DFT results

Compound  Symmetry  System  Method  Remark  Result
amorphous In2O3  -  O atom (of a hydroxyl; neighbours In at 2.27 Å (which has 6 O), In at 2.33 Å (6 O); H at 0.978 Å; 0.98 Å from the defect) at interstitial H (charge +1; as a hydroxyl; nearest metals In at 2.6 Å, In at 2.8 Å, In at 2.9 Å, In at 3.2 Å and In at 3.3 Å), 1 eV broadening, energy scale calibrated to ZnO's measured peak  r²SCAN with half a core hole  not checked against measurements; a learned potential made the glass  σ_peak (O K-edge absorption, 1st of 2 peaks) 0.96 Mb; O K-edge XAS peak cross-section (peak 2 of 2) 1.41 Mb
bare monoclinic HfO2(-111)  -  surface Hf atom (bonded to 6 O and H, and to Si of the adsorbate; 0.8 Å below the adsorbate-free surface's top heavy atom) beside reacted Si2H6 (split into SiH3 (on O) and SiH3 (on Hf)), coverage 0.76 per nm²  PBEsol ΔSCF on r²SCAN+rVV10 geometries  its lab check passed, but had no case like this; its calibration, in a metal, may not carry over; other products may be lower; less sure for a transition metal in a compound  Hf 4f7/2 core-electron binding energy (CEBE) from the adsorbate-free substrate's vacuum level on a scale anchored to one measured line 21.07 eV
amorphous InGaZnO4 of low density (4.75 g/cm³)  -  In atom (bonded to 5 O at 2.10 to 2.26 Å), defect-free, quenched sample 1  r²SCAN with semicore states  such values missed their lab check, which had only other elements; a learned potential made the glass  indium-115 quadrupolar coupling C_Q 273 MHz
interstitial S at the asymmetric 70° grain boundary (10 -6 -4 1)/(8 -6 -2 -9) in hcp Ru  -  site ranked 55 of 76 from the most stable by a learned potential, 0.99 solute atoms per nm²  r²SCAN + Landauer transport  this method missed its lab check on pure metals' clean boundaries  increase in resistance-area product over the clean boundary 0.125 fΩ m²; specific resistance (resistance × area) 0.884 fΩ m²; mean electron reflectance with the (10 -6 -4 1) grain as the incident side 55.6 %; mean electron reflectance with the (8 -6 -2 -9) grain as the incident side 60.9 %; area-normalised Landauer conductance, G/A 0.6587 ×10¹⁵ S/m²
SiClF2* → SiClF* + F* step on the Si-terminated PtSi(011) slab (axes b < a < c)  -  -  harmonic transition-state theory on r²SCAN+rVV10//rev-vdW-DF2  the same calculation in rev-vdW-DF2 missed its lab check on barriers  log10 k_f(200 °C) in s⁻¹ 4.9; log10 k_f(300 °C) in s⁻¹ 6.3; log10 k_f(400 °C) in s⁻¹ 7.2; log10 k_b (s⁻¹ per site, unit coverages) at 300 °C 4.8
(2×1)-reconstructed Ge(100) surface with each dimer atom capped by a single H  -  etch step (*Ge)GeF3 + HCl(g) → *GeH + GeClF3(g) (HCl breaking the last Ge-Ge back bond; once the site has reacted with 2 HF), in-plane cell area of 1.28 nm²  HSE06-D3(BJ)//r²SCAN+rVV10  not checked against measurements; a better way to the gas may need less; may include the relief of strain in an etched pit; other bonds change too  E_des of the gaseous product 0.45 eV
SiMe2(NMe2)2 adsorbed on amorphous SiO2 with 4.1 F per nm²  -  0.69 intact molecules per nm²  r²SCAN+rVV10  one small patch, and a learned potential made the glass; the surface is metastable, as it has a lower form  net QTAIM charge of the adsorbate 0.04 e; change in vacuum level on adsorption -0.16 eV
CuCl adsorbed on Al-terminated θ-CuAl2(001) precovered with 3.4 CH3CH(CH2)CH3 per nm²  -  1.46 nm² cell  optB88-vdW//rev-vdW-DF2  the same calculation in rev-vdW-DF2 missed its lab check on clean surfaces; the surface itself rearranges  surface binding energy of the adsorbate, E_b (negative if bound) -3.30 eV
*Mo(NH2)I3 + *H → *Mo(NH2)I2 + *HI over Mo/N-terminated β-phase Mo2N(001)  -  -  optB88-vdW//rev-vdW-DF2  this method puts whole depositions too far uphill; the program warned about an electronic state; close to its periodic image, so may depend on the cell's size  energy of reaction with all species adsorbed separately 1.85 eV
Cl substituting for Ti at the (113) twin boundary in C54 TiSi2  -  substituting for Ti 0.5 Å from the boundary plane, one solute atom per 0.72 nm², with a the shortest axis and c the longest  r²SCAN  not checked against measurements; the solute relaxes over 1 Å off that site  segregation energy relative to a substitutional site in bulk TiSi2 (negative = favorable segregation) -2.13 eV
N2_i molecule in a-In-Ga-Zn-O at an In:Ga:Zn atomic ratio of 1:3:2  -  vs. gas-phase N2, Fermi level set to the CB edge, site by a void, relaxed structure for q = 0: N2 molecule, zero metal coordination on each N  HSE06 (relaxed in HSE06)  a learned potential made the glass; not checked against measurements; without dispersion; one site in one model  defect formation energy E^f[X^q] for q = 0 1.53 eV
amorphous indium-gallium oxide (1:1 In:Ga)  -  Ga atom (bonded to 4 O at 1.80 to 1.91 Å) (the lower in coupling of 2 such), no defects, quench #1  HSE06 on r²SCAN geometries  such values missed their lab check; a learned potential made the glass  ⁷¹Ga QCC (C_Q) -20.0 MHz
SiMe3Cl adsorbed on hydroxylated anatase TiO2(001), with 4.7 terminal OH per nm²  -  coverage 0.78 per nm², intact  r²SCAN+rVV10  the real surface's reconstruction is left out  deformation energy of the substrate 0.02 eV; ΔE_def of the adsorbate 0.03 eV; adsorbate-surface interaction energy relative to the deformed fragments -0.64 eV; E_ads,nl (nonlocal dispersion part of the adsorption energy) -0.31 eV
clean m-ZrO2(-111)  -  Cl atom (bonded to 2 Zr of the surface) of reacted AlCl3 (split into AlCl2 (on O and Zr) and Cl (on Zr)), adsorbed at a surface density of 0.75 × 10¹⁴ per cm²  HSE06 ΔSCF on r²SCAN+rVV10 geometries  its lab check passed, but had no case like this; other products may be lower  Cl 2p3/2 core-electron binding energy (CEBE) from the adsorbate-free substrate's vacuum level on a scale anchored to one measured line 203.29 eV
gas-phase reaction AlH2(SH) → AlH + H2S  -  -  ωB97M-V//PBE0-D3(BJ)  not checked against measurements  molar enthalpy of reaction, Δ_rH_m, at 298 K 223.3 kJ mol⁻¹; Gibbs energy change on reaction at 298 K and 1 bar 186 kJ mol⁻¹; Gibbs energy change on reaction at 500 K and 1 bar 161 kJ mol⁻¹; Gibbs energy change on reaction at 700 K and 1 bar 136 kJ mol⁻¹
antipolar ZrO2 (orthorhombic, Pbca, No. 61) with site occupancies of 12.5% La (cation) and 6.25% F (anion)  -  unstressed, disorder represented by a single Zr28La4O60F4 quasirandom cell  HSE06 on r²SCAN+rVV10 geometries  not checked against measurements  ΔE_HOMO relative to the polar Pca2_1 phase, aligned at the anions -0.02 eV; conduction-band offset relative to the polar Pca21 phase (anion-aligned) -0.13 eV
aqueous cleavage of the In-O bond of In(OH)2(H2O)-OZn(OH)(H2O)2 (a cluster model of an oxide of In, Ga, Zn or Sn, such as IGZO or ITO) by acid hydrolysis with H3O⁺  -  with 3 extra water molecules treated explicitly, 1 mol L⁻¹ etchant, via hydrolysis  r²SCAN-D4/SMD//B3LYP-D4  this method missed its lab check; the change with temperature is unreliable; the metal has fewer neighbors than in many solids, so may react far more easily than its film; the metal may hold too few waters; ωB97M-V's barriers on metals are below measured ones; forms with a further bridge, which can be much lower, were left out  log10 of the pseudo-first-order Eyring rate constant per bond in s⁻¹ at 80 °C and 1 mol/L etchant 5.9; log10 of the pseudo-first-order Eyring rate constant per bond in s⁻¹ at 160 °C and 1 mol/L etchant 7.0
Al substituting for Sc at the asymmetric 35.4° grain boundary (1 -4 1)/(-11 -4 5) (Σ27) in L12 Al3Sc  -  lowest-energy configuration found, 0.94 antisites/nm²  PBEsol + Landauer transport  the same calculation in r2SCAN missed its lab check on pure metals' clean boundaries; includes any change in the boundary's own structure  increase in resistance-area product over the clean boundary -0.122 fΩ m²
half-monolayer (2×1) phase of O in triply coordinated sites on Mo(110)  -  surface Mo atom (bonded to 2 O and 10 Mo, and to Cl of the adsorbate; 1.1 Å below the adsorbate-free surface's top heavy atom) beside adsorbed atomic Cl, adsorbed at a surface density of 0.89 × 10¹⁴ per cm²  r²SCAN ΔSCF on r²SCAN+rVV10 geometries  -  molybdenum 3d5/2 electron binding energy below the Fermi level after calibration against a single experimental peak 228.36 eV; Mo 3d5/2 binding energy shift relative to the substrate peak 0.46 eV; Mo 3d5/2 CLS in the initial-state approximation, relative to the substrate peak 0.57 eV; final-state component of the Mo 3d5/2 CLS (referenced to the substrate line) -0.11 eV
CH2N(CH2)CHCH/δ-Ni2Si(100) (Ni-terminated, axes b < a < c)  -  -  rev-vdW-DF2  -  shortest C–Si bond length between adsorbate and surface 1.89 Å; shortest C–Ni bond length between adsorbate and surface 1.99 Å; d(C–C) in the adsorbate 1.41 Å; d_max(C-N) within the adsorbate 1.45 Å
scission of surface-bound COH into surface-bound OH and a carbon adatom on Co(0001)  -  -  r²SCAN+rVV10//rev-vdW-DF2  not checked against measurements  energy of reaction with all species adsorbed separately -0.16 eV
CH3CH(CH3)NCH2(ads) → CH3CH(CH3)NCH(ads) + H(ads) on NiAl(110) with mixed Al/Ni termination  -  -  harmonic transition-state theory on rev-vdW-DF2  this method missed its lab check on barriers  log10 k_f(200 °C) in s⁻¹ 9.9; log10 k_f(300 °C) in s⁻¹ 10.5; log10 k_f(400 °C) in s⁻¹ 10.9; log10 k_b (s⁻¹ per site, unit coverages) at 300 °C 7.8; log10 of the reactive uptake coefficient per gas-surface collision at T = 300 °C 0.0
e + GaCl2(NH2) → Cl + GaCl(NH2)+ + 2e (dissociative ionization, gas phase)  -  -  ωB97M-V//ωB97X-D3(BJ)  not checked against measurements  thermochemical threshold at 0 K 11.76 eV
V_O defect in amorphous In-Ga-Zn oxide, In/Ga/Zn = 5/1/6  -  site-averaged, Fermi level at the conduction band minimum (n-type limit), ½O2 reference  DD-PBE0  a learned potential made the glass; not checked against measurements; some of its traps are shallow in r2SCAN, and may ionise in a larger cell  defect formation energy E^f[X^q] for q = 0 3.21 eV
MnP-type NiSi  Pnma  -  RPBE  not checked against measurements  ρλ along the a axis at constant λ 10.5 ×10⁻¹⁶ Ω m²; ρλ along the b axis at constant λ 13.0 ×10⁻¹⁶ Ω m²; ρ₀λ product along c (constant mean free path approximation) 15.0 ×10⁻¹⁶ Ω m²; ρλ averaged over directions at constant λ 12.6 ×10⁻¹⁶ Ω m²
F at the Σ5 (310)[001] symmetric tilt grain boundary in fcc Cu  -  substituting for Cu, 2.47 solute atoms per nm²  LAK + Landauer transport  the same calculation in r2SCAN missed its lab check on pure metals' clean boundaries  increase in resistance-area product over the clean boundary 0.24 fΩ m²; specific resistance (resistance × area) 0.398 fΩ m²; mean electron reflection probability 31.2 %; area-normalised Landauer conductance, G/A 0.7848 ×10¹⁵ S/m²
C-type dysprosia  -  point defect F_i  HSE  a lower state may be missing; a further charge may be stable; this method missed its lab check  maximum stable charge state, q_max 0.00 e; q_min (lowest stable charge state) -1 e
gas-phase dissociation Ni(acac)2⁺ → Ni(acac) + acac⁺ (rearranged)  -  acac: acetylacetonato  ωB97M-V//ωB97X-D3(BJ)  not checked against measurements; a ground state's spin is unsure; spin-contaminated  dissociation energy at 0 K 4.17 eV
star-C4 adsorbed on Al-terminated Al3Ti(110)  -  star-C4: three bare carbon atoms around a fourth  RPBE//rev-vdW-DF2  the same calculation in rev-vdW-DF2 missed its lab check  formation energy relative to CH4(g) and H2(g) 8.72 eV
hydroxylated hexagonal La2O3(0001) (10.0 OH/nm²)  -  surface O atom (bonded to H and 2 La, and to Hf of the adsorbate; donating an H bond to O; 0.1 Å above the adsorbate-free surface's top heavy atom; one of 2 alike) beside the adsorbed product of the step O-H* + HfCl4 → O-HfCl3* + HCl, adsorbed at a surface density of 0.83 × 10¹⁴ per cm²  PBEsol ΔSCF on r²SCAN+rVV10 geometries  its lab check passed, but had no case like this; one of several forms of this termination; the surface is metastable, as it has a lower form; the substrate's O line converged slowly; the product may have lower forms; a little less sure, as it converged slowly  O 1s binding energy shift relative to the substrate peak 2.40 eV
layered hexagonal (held flat) AlN with Dy on 8.33% of the cation sites  -  stress-free, one quasi-random Al44Dy4N48 cell  r²SCAN+rVV10  -  ECN of Al 4.5; average bond length of Al 1.953 Å; ECN of Dy 4.9; average bond length of Dy 2.211 Å; ECN of N 4.4; average bond length of N 1.963 Å
CuAu-I ordered InGaAs2  P-4m2  Ti migration by the interstitial mechanism, an ordered alloy, path: the lowest for long-range travel within one plane, charge +2  GGA-PBEsol  a rival form or path lies close; not checked against measurements  lowest principal component of the activation elastic dipole tensor, transition state minus the orientation average of the ground state (positive if the crystal expands) 3.1 eV; middle eigenvalue of ΔP = P_saddle − ⟨P_ground state⟩, with ⟨ ⟩ the average over orientations (positive for lattice expansion) 5.4 eV; max. principal value of the migration dipole tensor, transition state minus orientational average of the ground state (> 0 for expansion) 6.3 eV